Simulation summary

| formula | system | theory | remark | result |
|---|---|---|---|---|
| solid Li2(diglyme)(hfac)2(H2O) | molecular crystal, P-1, Z = 2 (primitive cell), ordered model of the disordered structure | r²SCAN-D4//rev-vdW-DF2 | the same calculation in rev-vdW-DF2 missed its lab check on differences between like compounds | enthalpy of sublimation at 298 K 163.3 kJ/mol |
| 2H-MoTe2 | Mn_i | DD-RSH-CAM | this charge state isn't settled | distance between Mn and its nearest neighbor Te in the +1 charge state 2.78 Å; distance between Mn and its nearest neighbor Mo in the -1 charge state 2.43 Å |
| La-doped tetragonal (P42/nmc) Hf0.5Zr0.5O2 with La on 12.5% of cation sites and compensating vacancies on 3.12% of O sites | Hf14Zr14La4O62 SQS supercell, one configuration, matched to the polar phase's (111) plane at 0% biaxial strain, own lowest-energy orientation | HSE06 on r²SCAN+rVV10 geometries | the same calculation in r2SCAN+rVV10 missed its lab check; the tetragonal cell is distorted, and is tetragonal only on average | energy above the polar Pca2_1 film -28.6 meV per formula unit |
| monoclinic ZrO2 | (Nb_Zr + F_i) complex, charge -2, spin 1, about C1 symmetry, nucleus: Nb with 7 O at 2.07 to 2.35 Å, part of the defect and with the most spin | HSE06 | transition-metal guests' couplings missed their lab check; much of the isotropic part may be the PAW potential's error; the PAW potential put a test molecule's isotropic part far off; the orbital term is left out, and may be large | ⁹³Nb HFC principal value (smallest in magnitude) -197 MHz; ⁹³Nb HFC principal value (middle in magnitude) -248 MHz; largest-magnitude principal value of the ⁹³Nb hyperfine tensor -257 MHz; A_iso,core(⁹³Nb) -42.7 MHz |
| polar orthorhombic ZrO2 (space group Pca2_1) with 6.25% of the cations replaced by Sc and 3.12% by W | mechanically free, single Zr29Sc2WO64 SQS, monodomain, long axis as 1, polarization as 3, sign of P taken from the fluorite reference | PBEsol | not checked against measurements | elastic constant C11 344 GPa; elastic constant C22 366 GPa; elastic constant C33 357 GPa; elastic constant C23 121 GPa; elastic constant C13 103 GPa; elastic constant C12 135 GPa |
| layered hexagonal Al0.67Sc0.33N alloyed with Ca and Hf (4.17% and 4.17% of the cation sublattice, respectively), flat layers imposed | fully relaxed Al28Sc16Hf2Ca2N48 supercell, one special quasi-random structure | r²SCAN+rVV10 | - | mean Al charge state from Bader partitioning, positive for electron loss 2.51 e; mean Sc charge state from Bader partitioning, positive for electron loss 1.88 e; mean Hf charge state from Bader partitioning, positive for electron loss 2.35 e; mean Ca charge state from Bader partitioning, positive for electron loss 1.39 e; mean N charge state from Bader partitioning, positive for electron loss -2.24 e |
| P21/c monoclinic phase of HfO2 with Sc dopants on 12.5% of cation sites and Mo co-dopants on 6.25% | fully relaxed Hf26Sc4Mo2O64 supercell, one special quasi-random structure | r2SCAN | - | mean static relative permittivity at constant strain 19.4; smallest principal value of ε_r^S (static) 15.5; intermediate principal static dielectric constant at constant strain 20.1; ε_max^S (static, largest principal value) 22.5 |
| SiH/Si-terminated Mo3Si(110) with an Cl precoverage of 4.4 nm⁻² | simulation cell of 1.35 nm² in the surface plane | optB88-vdW//rev-vdW-DF2 | the same calculation in rev-vdW-DF2 missed its lab check on clean surfaces | formation energy referenced to gas-phase SiH4 and H2 -0.73 eV |